DFT (r2SCAN) gives Mo on In's site in bixbyite In2O3 [Ia-3] (charge +3, on the In site with 6 O at 2.13 to 2.23 Å) (remark: such values missed their lab check, which had only other elements) an initial-state In 3d binding-energy shift from the perfect crystal (mean over 2 atoms 3.4 Å from the defect's centre) of 1.11 eV, an initial-state In 3d binding-energy shift from the perfect crystal (mean over 2 atoms 3.5 Å from the defect's centre, the lower in value of 2 sorts there) of 1.11 eV, an initial-state In 3d binding-energy shift from the perfect crystal (mean over 2 atoms 3.5 Å from the defect's centre, the higher in value of 2 sorts there) of 1.23 eV and an initial-state In 3d binding-energy shift from the perfect crystal (one atom 3.8 Å from the defect's centre) of 1.05 eV.
DFT (r2SCAN) gives Y on Ga's site in CuAu-I ordered InGaAs2 [P-4m2] (In and Ga in alternate (001) planes (the real alloy is mostly random), charge 0) (remark: such values missed their lab check, which had only other elements; one k-point can split like atoms by about 0.3 eV) an initial-state In 3d binding-energy shift from the perfect crystal (mean over 8 atoms 4.2 Å from the defect's centre) of 0.01 eV and an initial-state Ga 2p binding-energy shift from the perfect crystal (mean over 4 atoms 4.3 Å from the defect's centre) of -0.08 eV.
DFT (r2SCAN) predicts that a Zn interstitial (Znᵢ) in InGaZnO₄ (indium gallium zinc oxide) [P2/m, no. 10] (row-type Ga/Zn order, net charge +2, at the In position surrounded by 6 O between 2.17 and 2.23 Å away) (remark: such values missed their lab check, which had only other elements; metastable, as the same atoms form a lower defect) has an initial-state In 3d binding-energy shift from the perfect crystal (one atom 1.2 Å from the defect's centre) of 1.48 eV, an initial-state Zn 2p binding-energy shift from the perfect crystal (one atom 1.3 Å from the defect's centre) of 2.11 eV, an initial-state Zn 2p binding-energy shift from the perfect crystal (mean over 2 atoms 3.6 Å from the defect's centre) of 0.98 eV, an initial-state Ga 2p binding-energy shift from the perfect crystal (one atom 3.7 Å from the defect's centre) of 0.79 eV, an initial-state Zn 2p binding-energy shift from the perfect crystal (mean over 2 atoms 3.9 Å from the defect's centre) of 0.81 eV and an initial-state Ga 2p binding-energy shift from the perfect crystal (one atom 3.9 Å from the defect's centre) of 0.74 eV.